DFT results

1. interstitial O near the interface of amorphous SiO2 on amorphous InGaZnO4, 1.7 Å into the amorphous InGaZnO4 from interface 2, bonded to 1 O at charge +2, bonded to 1 Ga + 1 In + 1 Zn at charge -2: DFT-HSE06 (remark: one site in one model; the glass itself may hold the carrier; not converged with the cell's size; this method missed its lab check) trap energy ET − EV for the 0/-2 transition, with respect to the a-SiO2 valence band 3.25 eV, thermodynamic transition level (0/-2), energy below the conduction band minimum of amorphous SiO2 4.22 eV
2. an O vacancy near the interface of orthorhombic Hf0.5Zr0.5O2(100) on amorphous SiO2, 4.5 Å into the orthorhombic Hf0.5Zr0.5O2 from interface 1, at a site bonded to 2 Hf + 1 Zr: DFT-HSE06 (remark: one site in one model; this method missed its lab check) trap energy ET − EV for the +1/0 transition, with respect to the a-SiO2 valence band 4.83 eV, thermodynamic transition level (+1/0), energy below the conduction band minimum of amorphous SiO2 2.65 eV